Calculated properties

At the r²SCAN level, the arsenic-germanium pair (As(Si)–Ge(Si)) in 4H-SiC [P6_3mc] (4H, Q = +1, Si–C bonds of 1.88–1.89 Å (4 bonds) at one Si site and 1.89–1.90 Å (4 bonds) at the other) shows a q_Bader(C) for one atom 1.2 Å from the defect center of -2.00 e, a q_Bader(C) for one atom 2.1 Å from the defect center of -2.46 e, a mean Bader charge per atom for 2 C atoms lying 2.5 Å from the defect center of -2.27 e, a mean Bader charge per atom for 2 C atoms lying 3.1 Å from the defect center of -2.46 e, a q_Bader(C) for one atom 3.3 Å from the defect center of -2.28 e and a mean Bader charge per atom for 3 Si atoms lying 3.5 Å from the defect center of 2.77 e.